DFT results

compound  space group  functional  shear modulus G [GPa]  E [GPa]
Na₃MoO₄  P1̄, #2  r2SCAN+U  47  114
WTe4Cl6  C2/c  r2SCAN+rVV10  5  14
Ti₅Rh₆Ge  P2/m, #10  DFT (r2SCAN)  80  214
Lu₂Ni₂Al  Immm, #71  DFT (LDA)  47  125
Hg₇Cd₈TaSe₈S₈  P1, #1  r2SCAN+rVV10  12  35
Cu2GeSe2S  Cc  r2SCAN+rVV10  32  83
La₅Bi₃  P6₃/mcm, #193  DFT (r2SCAN)  27  70
B27 hafnium monoboride  -  DFT (r2SCAN)  175  407